First-principles data

1. TaN(10-11) surface reaction Ta(NH2)I2* → Ta(NH2)I* + I* (ε phase, N-terminated slab): rev-vdW-DF2 Ta-I bond length in the transition state (breaking bond) 3.31 Å, magnitude of the imaginary frequency at the transition state in the rigid-slab approximation 35 cm-1, net Bader charge of the adsorbate at the transition state 0.14 e, ΔZPE‡ (forward) 0.00 eV